crystal  symmetry  case  method  remark  result
amorphous InGaZnO$_4$ generated with a cooling rate of 3 K/ps  -  hydroxyl's O at interstitial H (charge +1)  r2SCAN with a full core hole  such values missed their lab check; a learned potential made the glass; some sites include a lasting rearrangement of the glass  shift of the onset of the O K-edge absorption (relative to the same atom without the defect, mean over the 3 sites where it's bonded to 2 In) 1.85 eV; shift of the onset of the O K-edge absorption (relative to the same atom without the defect, mean over the 5 sites where it's bonded to 2 In and 1 Zn) 1.93 eV; shift of the onset of the O K-edge absorption (relative to the same atom without the defect, mean over the 4 sites where it's bonded to 1 In and 1 Ga) 1.95 eV; shift of the onset of the O K-edge absorption (relative to the same atom without the defect, mean over the 3 sites where it's bonded to 1 In, 1 Ga and 1 Zn) 1.46 eV; shift of the onset of the O K-edge absorption (relative to the same atom without the defect, mean over the 3 sites where it's bonded to 1 In and 1 Zn) 1.47 eV; shift of the onset of the O K-edge absorption (relative to the same atom without the defect, mean over the 4 sites where it's bonded to 1 In and 2 Zn) 1.77 eV
hydroxylated monoclinic HfO2(-111), with 2.3 terminal OH and 2.3 bridging OH per nm²  -  band of the bend of OH bonded to Mo (mixed with the Hf-O stretch of O bonded to Hf and Mo; one mode per cell) at the reacting site after the step O-MoO2Cl* + H2O → O-MoO2(OH)* + HCl (earlier: MoO2Cl2 binds at O-H and loses Cl as HCl), 1.3 nm² cell  rev-vdW-DF2  such values missed their lab check in r2SCAN+rVV10; the product may have lower forms  harmonic wavenumber 553 cm-1
w-aluminum nitride  -  Al-site Pd (Pd$_{Al}$), net spin 1 μB at charge -2 and 0 μB at charge -3  HSE06 + one-dimensional multiphonon theory  the carrier changes its orbital on the way; such values missed their lab check badly, and real capture can be far faster  direct multiphonon capture cross-section at 300 K (electron capture at charge -2) 1.5e-20 cm²; direct multiphonon capture cross-section at 150 K (electron capture at charge -2) 4.7e-22 cm²; direct multiphonon capture cross-section at 450 K (electron capture at charge -2) 8e-20 cm²; direct multiphonon capture coefficient at 300 K (electron capture at charge -2) 3.1e-13 cm³/s; activation energy of the capture cross-section near 300 K (electron capture at charge -2) 0.12 eV
otherwise H-covered Si(001)-2×1  -  reaction Sb(CH3)3(g) → Sb(CH3)2* + CH3* (dissociative adsorption) at the two atoms of one dimer (bare Si and bare Si), 2.36 nm² cell  transition-state theory on HSE06-D3(BJ)//r2SCAN+rVV10 with a ωB97M-V cluster correction  r2SCAN+rVV10 missed its lab check on barriers  log10 of the rate constant of crossing the barrier in s⁻¹ (from the adsorbed state, 1000 °C) 6.7
hydrogen interstitial near the interface between orthorhombic Hf$_{0.5}$Zr$_{0.5}$O$_2$(100) and amorphous Al$_2$O$_3$  -  0.2 Å into the orthorhombic Hf0.5Zr0.5O2 from interface 2, bonded to 1 O at charge +1, bonded to 1 Al at charge -1  TASK  one site in one model; a metastable level in HSE06; the H stays a proton, with its electrons on the stack's own atoms; its depth differs with its charge; the same calculation in HSE06 missed its lab check  transition level above valence band of orthorhombic Hf0.5Zr0.5O2 (0/-1) 1.49 eV
gas-phase proton-transfer reaction MoI$_4$ + N$_2$H$_4$ → Mo(NH$_2$NH)I$_3$ + HI  -  -  ωB97M-V//ωB97X-D3(BJ)  -  Eckart tunneling factor at the highest transition state (100 °C) 1; Eckart tunneling factor at the highest transition state (200 °C) 1; Eckart tunneling factor at the highest transition state (300 °C) 1; Eckart tunneling factor at the highest transition state (400 °C) 1
O vacancy near the interface of monoclinic ZrO$_2$ with its (001) face on amorphous SiO$_2$  -  1.9 Å into the amorphous SiO2 from interface 2, at a site bonded to 2 Si  HISS  one site in one model; not converged with the cell's size; the same calculation in HSE06 missed its lab check  effective correlation energy U (charge +1) -3.45 eV
copper (Cu)  Fm$\bar{3}$m, #225  (100) cleavage with La replacing Cu atoms at the fracture plane, 3.92 La per nm² or 1 per 4 primitive cells of the plane, neutral cell, cut between atomic planes 1.79 Å apart  r2SCAN+rVV10 on r2SCAN geometries  the same calculation in r2SCAN missed its lab check  change in the relaxed work of separation per La atom (its segregation energy from the crystal to the new surface, negative if it embrittles) -3.61 eV; relative change in the relaxed work of separation (from the pure crystal's) -55.6 %
unhydroxylated α-quartz SiO$_2$(0001) terminated by siloxane bridges  -  one impact of a neutral 25 eV Kr atom, incident along the normal, aimed at a point 0.1 Å from the highest Si atom, on a line that passes 1.57 Å from O at the top and 1.51 Å from O 0.1 Å below the top, slab at 0 K, depths below the host's highest atom, negative above it  r2SCAN molecular dynamics  one trajectory, not a mean  distance from the projectile to its nearest atom (at 1.3 fs) 3.61 Å; distance from the projectile to its nearest atom (at 9.8 fs) 3.04 Å; distance from the projectile to its nearest atom (at 18.4 fs) 2.53 Å; distance from the projectile to its nearest atom (at 29.1 fs) 1.91 Å; distance from the projectile to its nearest atom (at 35 fs) 1.74 Å; distance from the projectile to its nearest atom (at 64.9 fs) 2.68 Å
transition state of the gas-phase ligand exchange WH2Cp2 + SiH2I2 → WHCp2I + SiH3I  -  singlet path  ωB97X-D3(BJ)  -  Si-H distance (forming bond) 1.49 Å; Si-H Mayer bond order (forming bond) 0.70
Mn at the Ru(0001)/N-terminated wurtzite AlN(000$\bar{1}$) coincidence interface  -  substituting on the most compressed Ru site, one solute atom per 0.76 nm², matched at 4:3 surface cells, rotated by 30°, AlN strained by 0.5% and 0.5%  r²SCAN  not checked against measurements; an idealized interface, with no sites tried inside the AlN  segregation energy from a substitutional site in bulk Ru (negative if bound) -0.05 eV
reaction AlH(CH$_3$)$_2$Cl* + Cu* → Al(CH$_3$)$_2$Cl* + CuH* on Al/Cu-terminated η2-CuAl(001) (axes b < c < a)  -  -  r2SCAN+rVV10//rev-vdW-DF2  this method puts whole depositions too far uphill  reaction energy (each species adsorbed separately) -0.78 eV
[Hg(NH$_2$OH)(OH)(H$_2$O)$_2$]⁺(aq)  -  distorted seesaw, singlet, ligand bound by 1 amine N, protonated at O on N; ligand, in any protonation state: hydroxylamine  B3LYP-D4/C-PCM with no outer waters  -  bond length from Hg to the ligand's amine N 2.127 Å; bond length from Hg to hydroxide 2.009 Å; shortest bond length from Hg to water 2.701 Å; longest bond length from Hg to water 2.717 Å
elementary step SiH$_3$CH$_3$* → SiH$_2$CH$_3$* + H* on the Si-terminated (10$\bar{1}$2) surface of NbSi$_2$ at a preadsorbed Si coverage of 13.7 nm⁻²  -  1.53 nm² cell  rev-vdW-DF2  this method missed its lab check on clean surfaces' barriers; the layer has a lower arrangement that the search missed; it binds differently on the clean surface  energy of the transition state less that on the clean surface, both relative to the gas 1.10 eV
ZrO$_2$:(Ba,Ta) in the polar Pca2₁ phase, on 6.25% and 12.5% of cation sites respectively  -  stress-free, one quasi-random Zr26Ta4Ba2O64 cell  PBEsol  not checked against measurements  Hill bulk modulus 174 GPa; Hill shear modulus 89 GPa
MgZnO$_2$ in space group Pmc2₁ doped to 2.6×10²¹ cm⁻³ with Al on the Mg sublattice (12.5% of sites)  -  ordered alloy, periodic array of neutral dopants, at the undoped r2SCAN lattice, no spin-orbit coupling  TASK on r2SCAN geometries  not checked against measurements  number of free electrons per dopant 1